Computed values

* hexagonal Hf$_4$SeS (space group P$\bar{6}$m2, no. 187): TPSS density of states within about 0.4 eV of the Fermi level 0.461 states/eV per atom
* hexagonal Mg$_9$Si$_5$ (space group P6$_3$/m, no. 176), In replacing Si (site 3 of 3), 1 in 10: DFT-HSE06 (remark: doubtful: it includes the strain energy of another functional's geometry) substitution energy 0.58 eV
* tetragonal Zr$_2$TiSi$_2$ (space group P4/mbm, no. 127), (100)-oriented surface, 10.2 Å film: GAM work function 3.38 eV
* tetragonal Mg$_4$Ga$_2$N (space group I4$_1$/amd, no. 141): BEEF-vdW density of states within about 0.4 eV of the Fermi level 0.162 states/eV per atom
* Y4InS3 (space group I4/mmm): WC density of states within about 0.4 eV of the Fermi level 0.301 states/eV per atom
* cubic Ti$_3$TaN (space group Pm$\bar{3}$m, no. 221), neutral Ta vacancy defect, 40-atom cell: WC density of states within about 0.4 eV of the Fermi level 0.766 states/eV per atom
* trigonal Mg$_2$Sc$_3$Pd$_4$ (space group P$\bar{3}$m1, no. 164): DFT-PBEsol volume 17.3 Å³/atom
* monoclinic ZrTi$_3$Si$_4$O$_{16}$ (space group C2, no. 5): LAK (remark: doubtful: it includes the strain energy of another functional's geometry) energy of mixing from ZrSiO4 and TiSiO4 in the I41/a structure 13.34 meV/atom
* La3MnGa3Ge2 (space group P-62m), (10-10) surface, 12.4 Å film: DFT-HSE06 (remark: not the ground state) density of states within about 0.2 eV of the Fermi level 0.418 states/eV per atom, spin polarisation near the Fermi level -18.92 %, largest spin moment on one atom 3.998 μB
* orthorhombic NiTi$_2$O$_5$ (space group Cmcm, no. 63): LDA+U largest spin moment on one atom 1.699 μB
* rhombohedral TaNbC$_2$ (space group R3m, no. 160): PET-OMAD-S (machine-learned potential) volume 11.2 Å³/atom
* tetragonal Sr$_2$Ru$_2$O$_7$ (space group I4$_1$/amd, no. 141), N replacing O (next to 4 Sr), 1 in 28: HSE12s (remark: doubtful) net spin moment of the cell 25 μB